First-principles data

HfS$_6$Zr$_2$ (C2/m) was studied in r2SCAN+rVV10, where its Hf-site V$_{zz}$ equals -1.96 ×10²¹ V/m², its η of the EFG at Hf equals 0.43, its modulus of the hafnium nuclear quadrupole coupling e²Qq/h equals 160 MHz, its highest-frequency Hf NQR line equals 33.6 MHz, its Zr-site V$_{zz}$ equals -0.61 ×10²¹ V/m² and its η of the EFG at Zr equals 0.01.

MnMoTaW (F-43m) was studied in r²SCAN, where its perceptual lightness L* equals 82, its a* equals 3, its CIELAB b* (+ yellow, − blue) equals 1 and its metric chroma C*$_{ab}$ equals 3.

Within r²SCAN, IrMo$_2$Pt (Pmm2) is found to have an ε$_1$ at 633 nm of 15 and an imaginary part of the relative permittivity at 633 nm of 30.

Within r²SCAN, MgHfRh4Zn2 (P4/mmm) is found to have a shortest Mg–Rh distance of 2.65 Å, a shortest Rh–Zn distance of 2.65 Å and a shortest Hf–Rh distance of 2.68 Å.

Within r2SCAN+U, cobalt(III) phosphate (Pna2$_1$) is found to have an AFM–PM transition temperature T$_N$ of 47 K, a magnetic ordering temperature in the mean-field approximation of 68 K, a Curie-Weiss temperature θ$_{CW}$ of -88 K, a magnon bandwidth of 10 meV, a maximum spin-wave velocity of 5.1 km s⁻¹ and a velocity of the slowest spin waves of 2.6 km s⁻¹.

CrInSe$_3$ (P2$_1$/m) was studied in HSE, where its calculated VBM–CBM gap equals 1.0 eV.

Cd$_2$Cl$_2$F$_5$Rb$_3$ (I4/mmm) was studied in r²SCAN, where its avg. Bader charge (Rb) equals 0.88 e, its avg. Bader charge (Cd) equals 1.43 e, its avg. Bader charge (Cl) equals -0.74 e and its avg. Bader charge (F) equals -0.81 e.

Within r²SCAN, CaH4P2O8 (P-1) is found to have an average Bader volume of Ca of 13.0 Å3, an average Bader volume of H of 1.4 Å3, an average Bader volume of P of 2.9 Å3 and an average Bader volume of O of 17.0 Å3.

Within r²SCAN, LaY2PuO8 (Cmmm) is found to have an average electron effective mass of 24.00 m_0.

Within r2SCAN+rVV10, C13H13N4O7P (P-1) is found to have an O 2p PDOS per atom integrated over occupied states of 4.4, a band center ε_2p − E$_{VBM}$ of occupied O states of -3.95 eV, a N 2p PDOS per atom integrated over occupied states of 2.5 and a band center ε_2p − E$_{VBM}$ of occupied N states of -6.49 eV.

C$_4$Ca$_2$Co$_3$Fe$_2$ (Fmmm) was studied in r²SCAN, where its shortest Fe–C distance equals 1.90 Å, its shortest Co–C distance equals 1.99 Å and its shortest Ca–C distance equals 2.65 Å.

Within r2SCAN+rVV10, C$_6$H$_4$CuNO$_2$ (Fdd2) is found to have an energy above the hull (EAH) of 247 meV per atom, a cohesive energy E$_c$ of 5.26 eV/atom and a ρ of 2.13 g cm⁻³.